DFT results

MgZrZn in P4/nmm by LDA -> V/N 18.7 Å³/atom
CdAlAsSe in R3m by r²SCAN (remark: without LO-TO splitting) -> highest Γ-point phonon frequency 346 cm-1